Calculated properties

Co2CrSi in Fm-3m | DFT-PBE | calculated energy gap 0.00 eV
BeBaGe$_{2}$Te$_{6}$ in P1 | hybrid DFT (HSE06) | calculated energy gap 1.35 eV
Ag$_{2}$S$_{4}$O$_{13}$ in C2, start: r²SCAN | GW (G0W0@r2SCAN) | calculated energy gap 6.40 eV
K2BiTaO6 in R-3m | hybrid DFT (HSE06) | calculated energy gap 1.12 eV
TlCs$_{3}$F$_{4}$ in I4/mmm | hybrid DFT (HSE06) | calculated energy gap 5.50 eV
Au$_{4}$P$_{2}$S$_{6}$ in P1 | hybrid DFT (HSE06) | calculated energy gap 2.20 eV
Nd2Tl in P63/mmc | DFT-PBE (remark: 4f levels left out) | calculated energy gap 0.00 eV
AcNbO4 in P2/c | hybrid DFT (HSE06) | calculated energy gap 5.03 eV
NaB$_{2}$F$_{7}$ in C2 | hybrid DFT (HSE06) | calculated energy gap 10.59 eV
Ra2CdAs2 in Ibam, start: r²SCAN | GW (G0W0@r2SCAN) | calculated energy gap 1.39 eV
PtI$_{3}$Cl in Cc, start: r²SCAN | GW (G0W0@r2SCAN) | calculated energy gap 1.42 eV
CdMgCs in I$\bar{4}$2m | hybrid DFT (HSE06) | calculated energy gap 0.00 eV
K$_{2}$InH$_{6}$B in P$\bar{1}$ | r2SCANh | calculated energy gap 1.89 eV
Ca$_{4}$SeS$_{3}$ in I$\bar{4}$3m | r2SCAN+rVV10 | calculated energy gap 2.63 eV
KCoO3 in P63/mmc | DFT (r2SCAN) | calculated energy gap 0.00 eV
Rb2NiPdF6 in P4/mmm | hybrid DFT (HSE06) | calculated energy gap 3.59 eV
Ge2SiO6 in P42/mnm | hybrid DFT (HSE06) | calculated energy gap 4.73 eV
alpha-AlNaO$_{2}$ | DFT-PBEsol | calculated energy gap 4.92 eV
ScCsS$_{2}$ in C2/c | hybrid DFT (HSE06) | calculated energy gap 3.58 eV
Ti(TeO3)2 in P21 | r2SCAN+rVV10 | calculated energy gap 3.06 eV
TiZnN$_{2}$ in I4$_{1}$/amd | DFT (r2SCAN) | calculated energy gap 0.00 eV
NaBiSe$_{2}$O$_{8}$ in C2/m | hybrid DFT (HSE06) | calculated energy gap 4.64 eV
Tl4TiSe4 in P21/c | hybrid DFT (HSE06) | calculated energy gap 2.63 eV
BiLuCl$_{6}$ in P312 | hybrid DFT (HSE06) | calculated energy gap 5.13 eV